Computed values

| formula | symmetry | theory | result |
|---|---|---|---|
| RbBrF$_{2}$ | R-3m, No. 166 | hybrid DFT (HSE06) | calculated E$_{g}$^dir 4.698 eV; directionally averaged hole effective mass (harmonic mean) 2.906 m0; elastic constant C$_{11}$ 19.58 GPa; elastic constant C$_{12}$ 9.79 GPa; elastic constant C$_{13}$ 12.13 GPa; elastic constant C$_{33}$ 24.34 GPa |
| ScRb$_{2}$Cl$_{5}$ | P4/mmm, No. 123 | DFT (r2SCAN) | atomic volume 32.8 Å³/atom |